Computed values

When a Zn atom (with a share of the trapped electrons; neighbours O at 1.97, 2.04 and 2.05 Å; nearest metal Ga at 2.50 Å; 4.31 Å from the defect) at interstitial H (charge -1; as a hydroxyl; nearest metals Ga at 2.2 Å, Zn at 2.3 Å, Ga at 2.7 Å, Ga at 2.7 Å and In at 3.0 Å) in amorphous form of InGaZnO4 is calculated with r2SCAN ΔSCF (remark: not checked against measurements; a learned potential made the glass; metals trap two of the electrons, and in HSE06 such forms are almost never as stable as charge +1; without the cell's charged background, about 0.2 eV higher per unit of positive charge), the core-level Zn 2p binding-energy shift (relative to its element's mean in the defect-free film) is 0.10 eV.
We ran r2SCAN ΔSCF on r2SCAN+rVV10 geometries on an F atom (bonded to W of the surface) of reacted hexafluorobutadiene (split into 3 × F (on W) and C4F3 (on W)) on bare W(110) (coverage 0.88 per nm²) (remark: its lab check passed, but had no case like this; other products may be lower) and found that its core-level F 1s binding energy (from the Fermi level, calibrated to one measured line) is 683.72 eV.